wurtzite AlN (space group P63mc), Mg on Al's site, charge 0, spin 1/2, about C3v symmetry, nucleus: Al with 4 N at 1.84 to 1.91 Å, 3.78 Å from the atom with the most spin, mean of 6 alike / HSE06 / site spin magnetisation (Voronoi-cell integration): -0.001 electrons
non-crystalline InGaZnO4 formed by cooling at 270 kelvin per picosecond, Zn atom (bonded to 4 O; 2.47 Å from the defect) at an O vacancy holding two H (charge +2; as one H on metal and a hydroxyl; the missing O was bonded to 1 In, 1 Ga and 2 Zn; nearest metals Ga at 1.8 Å, Zn at 2.1 Å, In at 2.3 Å, Zn at 2.5 Å and Zn at 3.3 Å) / HSE06 on r²SCAN geometries (remark: such values missed their lab check; a learned potential made the glass) / ⁶⁷Zn quadrupolar coupling constant C_Q: -20.4 MHz
gas-phase reaction Cu(iPr-fmd) → Cu + iPr-fmd, iPr-fmd: N,N'-diisopropylformamidinato / PBE0-D3(BJ) (remark: not checked against measurements) / ΔH_diss(298 K) of the bond: 247.4 kJ/mol / molar reaction entropy Δ_rS_m at 298 K and 1 bar: 142 J/(mol K)
In-Ga-Zn oxide (amorphous, 2:2:1 metal atomic ratio), O atom (bonded to 2 In and 1 Ga at 1.84 to 2.30 Å), defect-free, quenched sample 1 / LAK on r²SCAN geometries (remark: such values missed their lab check; a learned potential made the glass) / C_Q(¹⁷O): 4.86 MHz
clean monoclinic HfO2(-111), ordered monolayer of the thiol C11H24S (R-SH → RS* + H*, R = undecyl, H* on a surface anion), 2.29 molecules per nm², 1 per cell / r²SCAN+rVV10 on rev-vdW-DF2 geometries (remark: not checked against measurements) / monolayer formation energy per molecule from the uncoated substrate and the vapor (negative values favorable): -2.66 eV
H atom transfer from adsorbed CH2OH to the Si-terminated CoSi2(111) surface, leaving HCHO* / harmonic transition-state theory on r²SCAN+rVV10//rev-vdW-DF2 (remark: the same calculation in rev-vdW-DF2 missed its lab check on barriers) / log10(kf/s⁻¹) at 200 °C: 6.3 / log10(kf/s⁻¹) at 300 °C: 7.3 / log10(kf/s⁻¹) at 400 °C: 8.0 / log10 kb (s⁻¹ per site, unit coverages) at 300 °C: 2.8
(0001) face of beta-Si3N4 carrying 6.0 NH2 sites and 6.0 NH sites per nm², gain peak (mostly the antisymmetric N-H stretch of weakly hydrogen-bonded NH2 bonded to Si) in the infrared difference spectrum (after less before, reacting groups only, field normal to the surface, 20 cm-1 line width) of the step N-H* + SiMe2(NMe2)2 → N-SiMe(NMe2)2* + CH4, 1.5 nm² cell / r²SCAN+rVV10 (remark: such values missed their lab check in r2SCAN+rVV10; the product may have lower forms) / harmonic vibrational wavenumber ν̃: 3582 1/cm
GaN(11-20) (clean surface), reaction AlCl3(g) → AlCl2* + Cl* (dissociative adsorption; AlCl2 goes to the N atom and Cl to the Ga atom) at two bonded surface atoms (bare Ga and bare N), 1.14 nm² cell / r²SCAN+rVV10 / Δμ⊥ per cell (TS minus unreacted surface, positive toward vacuum): -0.21 e Å / change in the cell's outward dipole (with the products adsorbed, from the surface before the step): -0.35 e Å